Calculated properties

gaseous SnH2(CO) (name: carbonyldihydridotin) was studied in binary-encounter-Bethe (BEB) theory on G0W0 levels//ωB97X-D3(BJ) (remark: not checked against measurements), where its electron-impact ionization rate coefficient (Maxwellian electrons, kT = 2 eV) equals 6.2e-16 m³/s, its electron-impact ionization rate coefficient (Maxwellian electrons, kT = 3 eV) equals 3.7e-15 m³/s, its electron-impact ionization rate coefficient (Maxwellian electrons, kT = 5 eV) equals 1.8e-14 m³/s and its electron-impact ionization rate coefficient (Maxwellian electrons, kT = 10 eV) equals 7.6e-14 m³/s.
The (Ta_{Zr} + Mg_{Zr}) complex in monoclinic ZrO₂ (No. 14) (charge -2, spin 1/2, about C1 symmetry, nucleus: O with 1 Zr at 1.98 Å, 1 Ta at 2.00 Å and 1 Mg at 2.16 Å, 2.0 Å from the atom with the most spin) was studied in r2SCAN on HSE06 geometries, where its quadrupole coupling eQVzz/h of ¹⁷O equals -1.48 MHz and its net spin on the atom (in its Voronoi cell) equals 0.030 electrons.
Within rev-vdW-DF2//r2SCAN+rVV10, the reaction Fe* + 3 F* + 2 HCl(g) → Fe vacancy + FeFCl2(g) + 2 HF(g) at a top Fe atom (originally bonded to 5 F) on FeF₃(011̄2) slab at its fivefold-coordinated site (1.33 nm² cell) (remark: r2SCAN+rVV10 missed its lab check on which materials etch) is found to have an overall reaction energy per atom removed of 3.20 eV.
Within LC-ωPBE-D3(BJ)/SMD//B3LYP-D4, the attack of the HO₂⁻ anion on the Si-N bond of the silicon nitride model cluster Si(NHSiH₃)F₂-NHSiH₃ in aqueous solution, cleaving it with the O-O bond of the anion preserved (3 further explicit waters, etchant at 1 mol/L, associative path) (remark: this method missed its lab check; ωB97M-V's Si-N barriers are far below those from measured etch rates) is found to have a Gibbs energy barrier at 25 °C (largest rise from the reactants or any minimum reached first) of 51.0 kJ/mol and a log10 of the Eyring rate per bond in s⁻¹ (25 °C, 1 mol/L of etchant) of 3.9.
Mo-site-doped 2H-MoS₂ (P63/mmc) with an atomic ratio Fe/(Mo + Fe) of 4.17% (7.7×10²⁰ cm⁻³) (bulk layered crystal, periodic array of neutral dopants, at the undoped r2SCAN+rVV10 lattice, site symmetry mm2, no spin-orbit coupling) was studied in r2SCAN on r2SCAN+rVV10 geometries (remark: not checked against measurements; another form is close in energy, and other methods may prefer it), where its magnetic moment per dopant equals 2 μB, its magnetic moment on Fe equals 1.53 μB and its magnetic moment on Fe's neighbors equals -0.07 μB.
a single Mo adatom on 1.5% biaxially tensile-strained Pt(111) was studied in transition-state theory on PBEsol (remark: not checked against measurements), where its rate per path of hopping in the easiest direction (25 °C) equals 1700 s⁻¹, its rate per path of hopping in the easiest direction (100 °C) equals 140000 s⁻¹, its rate per path of hopping in the easiest direction (250 °C) equals 2e+07 s⁻¹ and its rate per path of hopping in the easiest direction (400 °C) equals 3.3e+08 s⁻¹.
a thermal TiI₄–SiH₂Cl₂ ALD cycle for TiSi₂ on the Si/Ti-terminated (131) face of C54-TiSi₂ (a < b < c) (doses: 10 Pa for 2 s then 100 Pa for 10 s, with 5 s purges) was studied in a mean-field microkinetic model on rev-vdW-DF2 (worse than guessing on published processes) (remark: this model missed its lab check; some by-products' volatility is assumed; saturation is unsure, as dense layers rebuild the surface; by-products leave only because the model's crowding weakens their binding; self-limited growth), where its net Si growth per cycle (400 °C) equals 4.7 atoms/nm² and its net Ti growth per cycle (400 °C) equals 2.4 atoms/nm².
Within DFT-r2SCAN, In_Si near the a-SiO₂/a-InGaZnO₄ interface (5.5 Å into the amorphous SiO2 from interface 1, at a site bonded to 4 O) (remark: one site in one model; shallow levels aren't counted) is found to have a stable charge with the Fermi level at the VBM of amorphous InGaZnO4 of 0.00 e and a stable charge with the Fermi level at the CBM of amorphous InGaZnO4 of -1 e.